At the DFT (r2SCAN) level, CuAu-I-type GaSb₀.₅As₀.₅ shows an electronic dielectric permittivity ε_el (r2SCAN meta-GGA) of 14.96. According to r²SCAN+rVV10, RbTh₂PdAs₃ (P-6m2) has a ρ_calc of 7.42 g cm⁻³ and a cohesive energy (E_coh) of 5.08 eV atom⁻¹. According to a learned potential, on a structure that the potential relaxed and DFT didn't, MgRh₂ (Fd-3m) has a MLIP-relaxed volume (no DFT relaxation) of 15.71 Å³/atom, a ΔE_f with both energy and relaxation from an ML potential instead of DFT of -0.186 eV atom⁻¹ and a ΔE_MLIP vs. competing phases (MLIP-relaxed, not DFT-relaxed) of 127 meV atom⁻¹. At the DFT (r2SCAN) level, TiFeH2 (Cmmm) shows a computed band gap E_g of 0.0 eV. At the the learned potential PET-MAD, at its own relaxed structure and not DFT's level, Li₂MgIrSi (R3m) shows a MLIP equilibrium volume V_0 of 14.25 Å³/atom, an energy of formation from structural optimisation using only a machine-learning force field of -0.463 eV atom⁻¹ and a ΔE_hull from MLFF-only structural relaxation of 9 meV atom⁻¹. According to the Bethe-Salpeter equation (on r²SCAN's bands), SbClF₂ (P2₁/m) has a BSE binding energy of the lowest singlet exciton of 1.248 eV, an energy of the first bright exciton relative to the lowest singlet exciton of 77 meV, a total oscillator strength of the lowest bright exciton of 1.31 per nm³, a polarization-maximized oscillator strength of the lowest bright excitonic transition of 3.9 per nm³ and an E(S_1) − E(T_1) of 1017.1 meV. At the G0W0 with spin-orbit coupling level, KSb₃O₄I₂ (P1) shows a computed band gap E_g of 3.4 eV. At the DFT (PBEsol) level, AcOCl (P4/nmm) (window: 120 400) shows a position of the strongest Raman peak between 120 and 400 cm⁻¹ of 322 cm^-1, a differential Raman cross-section per unit volume of the most intense peak between 120 and 400 cm⁻¹ of 76.4 10⁻⁹ per cm and steradian, a Raman efficiency summed over all non-longitudinal modes between 120 and 400 cm⁻¹ of 186.6 10⁻⁹ per cm and steradian, an area fraction of the most intense Raman band in the 120–400 cm⁻¹ range among all bands above 50 cm⁻¹ (excluding longitudinal modes) of 24 % and a highest zone-centre vibrational wavenumber excluding the longitudinal-optical (LO) shift of 444 cm^-1.